* ordered Mg$_{0.25}$Cd$_{0.75}$S$_{0.25}$Se$_{0.75}$ (space group P3m1, no. 156), -1.5% biaxial strain in the (0001) plane: DFT-PBEsol volume 26 Å³/atom
* LaIrH$_{6}$ (space group R$\bar{3}$m, no. 166): DFT-r2SCAN volume 9 Å³/atom